DFT results

| Formula | Case | Method | Remark | Binding energy (positive if bound) relative to 2 separate atoms of interstitial F 5.1 Å into the amorphous InGaZnO4 (Fermi level at the VBM of amorphous InGaZnO4) [eV] | Binding energy (positive if bound) relative to 2 separate atoms of interstitial F 5.1 Å into the amorphous InGaZnO4 (Fermi level at mid-gap of amorphous InGaZnO4) [eV] |
|---|---|---|---|---|---|
| V_O with 2 added F near the a-SiO₂/a-InGaZnO₄ interface | d_int = 6.4 Å (in a-InGaZnO₄, from interface #1) | HSE06 | one site in one model; a nearby site is lower; a lower state of another sort isn't counted; a lower structure may be missing; not checked against measurements | 2.74 | 2.74 |